| compound | space group | method | remark | net magnetization [μ_B/atom] |
|---|---|---|---|---|
| praseodymium palladium arsenide (PrPd₂As₂) | I4/mmm | DFT-r2SCAN | 4f moments left out | 0.00 |
| TiCuSiAs | P4/nmm | DFT-r2SCAN | - | 0.00 |
| In3AsP2 | Cc | r2SCAN+rVV10 | - | 0.00 |
| Er-Ni-Al compound Er₂Ni₂Al | Immm | DFT-r2SCAN | 4f moments left out | 0.00 |
| scandium hafnium carbide (Sc₅HfC₄) | C2/m | DFT-r2SCAN | - | 0.11 |
| yttrium palladium aluminum germanide (YPdAl₄Ge₂) | R-3m | DFT-r2SCAN | - | 0.00 |
| Ni-Rh compound Ni₂Rh | Cmcm | DFT-r2SCAN | - | 0.90 |
| Ru2Si | Pnma | DFT-r2SCAN | - | 0.00 |
| Zr-Zn-Tl compound Zr₆ZnTl | P4/mmm | DFT-r2SCAN | - | 0.00 |
| C11b molybdenum disilicide | - | DFT-r2SCAN | - | 0.00 |
| rock salt barium oxide | Fm-3m | DFT-r2SCAN | - | 0.00 |
| Ga2 Ge1 Se1 | I-42d | r2SCAN+rVV10 | - | 0.00 |
| magnesium nickel silicide (MgNiSi₂) | P2₁/m | DFT-r2SCAN | - | 0.00 |
| yttrium tantalum nitride (Y₄TaN₅) | I4 | DFT-r2SCAN | - | 0.00 |
| G-phase Ta₆Co₁₆Si₇ | - | DFT-r2SCAN | the magnetic order is undecided | 0.00 |
| CsCl-type YRh | - | DFT-r2SCAN | - | 0.00 |